{"formula": "triclinic MgMn2(PO4)2", "sg": "#2", "xc": "r²SCAN+U", "formation energy [eV/atom]": -2.6}
{"formula": "triclinic CuC32N8F16", "sg": "#2", "xc": "r2SCAN", "formation energy [eV/atom]": -0.4}
{"formula": "monoclinic SnV4O12", "sg": "#5", "xc": "r²SCAN+U", "formation energy [eV/atom]": -2.2}
{"formula": "orthorhombic TaNb2Mo2", "sg": "#63", "xc": "r2SCAN", "formation energy [eV/atom]": -0.1}